Compound  Space group  Method  Remark  Highest optical phonon frequency at Γ [cm⁻¹]
Au2AgInSb  P3m1  PBEsol  without LO-TO splitting  128